Bi2Ti2O7 in Fd-3m | HSE06 | computed direct gap E_g^dir: 3.92 eV | calculated density: 7.63 g cm⁻³ | energy relative to the most stable decomposition products: 60 meV/atom; vs lab value: band gap = 2.9 eV (powder)
PdPtTe₃ in R-3m | r2SCAN+rVV10 | bulk elastic modulus: 64 GPa
Cu₃TaTe₄ in P-43m | r²SCAN | heat of formation: -0.33 eV atom⁻¹
Ga₈BiAs₇ in F-43m, start: HSE06 | GW (G0W0 from HSE06) | computed bandgap: 0.69 eV
LaMoO₄ in P2₁/c | HSE06 | magnetization M: 0.00 μ_B/atom
Rb₂AgLuF₆ in I4/m | r²SCAN | calculated density: 5.22 g cm⁻³ | energy relative to the most stable decomposition products: 24 meV/atom | atomization energy per atom: 4.58 eV atom⁻¹
Ti3P-type Nb₃Si in P4₂/n | r²SCAN | proportion of the equilibrium crystal habit covered by {001} faces: 3.4 %
ZrTiCo₄ in F-43m | r²SCAN | lowest antisite pair formation energy: -0.03 eV
Ti₄MoTe₄ in I4/m, (110) slab | PBEsol | specific surface energy: 0.45 J m-2
MgZnS₂ in Pna2₁ | HSE06 | heat of formation: -1.27 eV atom⁻¹
La₁₆TcO₁₆Se₃S₈ in Cm | r²SCAN | calculated density: 5.53 g cm⁻³ | energy relative to the most stable decomposition products: 144 meV/atom | atomization energy per atom: 6.36 eV atom⁻¹
Mg5Au4Ge in P4/mmm | r²SCAN | shear modulus μ: 26 GPa | Young's modulus: 71 GPa
Ag24Mg7SnF48 in P-1 | r²SCAN | heat of formation: -1.98 eV atom⁻¹
Y₅Pt₂ in C2/c, (11-1) slab | r²SCAN | WF: 3.02 eV
K₂PtC₂ in P-3m1, (21-30) slab | r2SCAN+rVV10 | specific surface energy: 0.47 J m-2
TaW₃₁ in Fm-3m | r²SCAN | calculated density: 19.13 g cm⁻³ | energy relative to the most stable decomposition products: -3 meV/atom | atomization energy per atom: 7.98 eV atom⁻¹ | DOS at the Fermi level: 0.32 per eV per atom
Cu₃Hg₂Ga₃Te₈ in P-4 | r2SCAN+rVV10 | shear modulus μ: 23 GPa | Young's modulus: 59 GPa
Ba₃Ni₂O₇ in I4/mmm, (001) slab | r²SCAN | WF: 3.03 eV
DySiO in R-3m | derived from r2SCAN, and from the RPA on the lowest face (on RPBE's orbitals, with r2SCAN's relaxation) | Griffith critical stress intensity factor from the random-phase approximation: 0.63 MPa √m
PaCo₃ in Pm-3m | r²SCAN | calculated density: 12.50 g cm⁻³ | energy relative to the most stable decomposition products: 34 meV/atom | atomization energy per atom: 5.28 eV atom⁻¹ | DOS at the Fermi level: 0.55 per eV per atom
elpasolite Cs₂LiLaCl₆ in Fm-3m | r2SCAN+rVV10 | volume: 29.9 A^3/atom
Y₂Zr₂N₃ in C2/m | r²SCAN | heat of formation: -1.67 eV atom⁻¹
Ni₄Si₅ in P6₃/mmc, no spin | r²SCAN | heat of formation: -0.37 eV atom⁻¹
spinel ZnGa2O4 in Fd-3m | HISS | computed bandgap energy E_g from HISS: 5.43 eV | computed difference between the lowest direct and fundamental band gaps (E_dir − E_g) in HISS: 0.23 eV
LaInO in P4/nmm, (101) surface | r²SCAN | WF: 2.74 eV
Hg₃In₂Se₃S₃ in R3, (10-14) slab | r2SCAN+rVV10 | specific surface energy: 0.45 J m-2
Sr₃Ga₂P₄ in C2/c | HSE06 | computed bandgap: 1.76 eV
YPd₂O₄ in I4₁/a, neutral point defect Vac_O, O-rich | r²SCAN | energy of formation: 2.46 eV
Ti₂VC₃ in P-3m1 | r²SCAN | volume: 9.7 A^3/atom
TbBi2O4Cl in P4/mmm | G0W0 from r2SCAN (remark: 4f levels left out) | computed G0W0 band gap: 2.82 eV
GaAlSbAs in R3m | HSE06+D3 | volume: 25.0 A^3/atom
Ba₃AgN in P6₃/mmc, (11-20) slab | r²SCAN | WF: 2.58 eV